DFT results

RPBE gives fcc Rh Σ3(112)[1-10] symmetrical tilt grain boundary with Al solute (one solute per 0.71 nm² of boundary area) (remark: the same calculation in r2SCAN missed its lab check) a segregation energy from a substitutional site in bulk Rh (negative if bound) (most stable site) of -0.09 eV.